Computed values

r2SCAN ΔSCF on r2SCAN+rVV10 geometries predicts that a C atom (in C5H5; bonded to H and 2 C; one of 4 alike) of reacted MgCp2 (split into C5H5Mg (on O) and C5H5 (on Si)) on dried amorphous SiO2 substrate with exposed, strained silicon sites and 1.4 × 10¹⁴ free OH groups per cm² (areal coverage of 0.69 per square nanometer) (remark: not checked against measurements; one small patch, and a learned potential made the glass; the surface is metastable, as it has a lower form; other products may be lower) has a C 1s XPS chemical shift vs. C bonded to H, 2 C and Mg in gaseous Cp2Mg of 0.11 eV, an initial-state part of the C 1s shift (relative to C bonded to H, 2 C and Mg in gaseous MgCp2) of 0.74 eV and a final-state (screening) part of the C 1s shift (relative to C bonded to H, 2 C and Mg in gaseous MgCp2) of -0.63 eV. DFT (r2SCAN) gives a Zn atom (bonded to 4 O; 3.83 Å from the defect) at interstitial H (charge -1; as a hydroxyl; nearest metals Ga at 2.4 Å, Zn at 2.5 Å, In at 3.1 Å, Ga at 3.4 Å and Zn at 3.6 Å) in amorphous InGaZnO4 of low density (5.53 g/cm³) (remark: not checked against measurements; a learned potential made the glass; metals trap two of the electrons, and in HSE06 such forms are almost never as stable as charge +1; includes a lasting rearrangement of the glass; without the cell's charged background, about 0.2 eV higher per unit of positive charge; with the core hole its sign may differ) an initial-state ΔBE(Zn 1s) vs. the Zn mean in the defect-free film of -0.19 eV and an initial-state chemical shift of the Zn 1s XPS binding energy from the same atom's defect-free value of -0.11 eV.